reaction CoCp(CO)* → Co(Cp)* + CO* on Co(0001); optB88-vdW//rev-vdW-DF2 (remark: this method puts whole depositions too far uphill); reaction energy (each species adsorbed separately): 0.16 eV
bare m-HfO<sub>2</sub>(-111) surface, one impact of a neutral 50 eV Ar atom, incident along the normal, aimed at a point 0.1 Å from the highest atom, which is O, on a line that passes 0.10 Å from O at the top and 1.82 Å from Hf 0.9 Å below the top, slab at 0 K, depths below the host's highest atom, negative above it; r2SCAN molecular dynamics (remark: one trajectory, not a mean); depth of the projectile (at 0.8 fs): -3.32 Å; depth of the projectile (at 5 fs): -2.67 Å; depth of the projectile (at 9.2 fs): -2.02 Å; depth of the projectile (at 13.6 fs): -1.38 Å; depth of the projectile (at 19.2 fs): -0.75 Å; depth of the projectile (at 20.4 fs): -0.65 Å
a-InGaZnO<sub>4</sub> cooled at a rate of 3 × 10¹² K/s, O atom (bonded to 2 Ga and 1 Zn; 3.58 Å from the defect) at interstitial H (charge -1; as a hydroxyl; nearest metals Zn at 2.3 Å, Ga at 2.3 Å, In at 2.5 Å, Ga at 2.8 Å and In at 2.8 Å); DFT-r2SCAN (remark: such values missed their lab check; a learned potential made the glass; it may ionize in a larger cell; metals trap two of the electrons, and in HSE06 such forms are almost never as stable as charge +1); quadrupole coupling C_Q of ¹⁷O: 5.60 MHz; field-gradient asymmetry η: 0.14
clean Ag(111), ordered monolayer of the thiol C6H5F9S (R-SH → RS* + ½ H2, R = 1H,1H,2H,2H-perfluorohexyl), 1-molecule cell, 2.32 molecules/nm²; optB88-vdW on rev-vdW-DF2 geometries (remark: not checked against measurements; without the metal adatoms that real thiolates bind); reaction energy per molecule (from the uncoated surface and the gas, negative if favourable): -1.42 eV
gas-phase reaction PtI2 → PtI + I; PBE0-D3(BJ) (remark: not checked against measurements; spin-orbit coupling is treated only roughly); reaction enthalpy at 298 K: 245.4 kJ/mol; reaction entropy at 298 K and 1 bar: 137 J/(mol K)
single adatom of Mo on Cu(111) with one quarter of its top-layer sites taken by Ti; transition-state theory on r2SCAN+rVV10 (remark: not checked against measurements; the program warned about an electronic state; the added element's arrangement is assumed); rate per path of hopping in the easiest direction (25 °C): 2.9e+07 s⁻¹; rate per path of hopping in the easiest direction (100 °C): 3.3e+08 s⁻¹; rate per path of hopping in the easiest direction (250 °C): 5.5e+09 s⁻¹; rate per path of hopping in the easiest direction (400 °C): 2.6e+10 s⁻¹
gas-phase dissociation SiMe3(NiPr2)⁺ → SiMe2(NiPr2)⁺ + CH3; ωB97M-V//ωB97X-D3(BJ) (remark: not checked against measurements); dissociation energy at 0 K: 1.78 eV
gas-phase dissociation InMe2(nPr) → InMe(nPr) + CH3; B2GP-PLYP-D3(BJ)//ωB97X-D3(BJ) (remark: not checked against measurements); bond dissociation energy at 0 K: 2.62 eV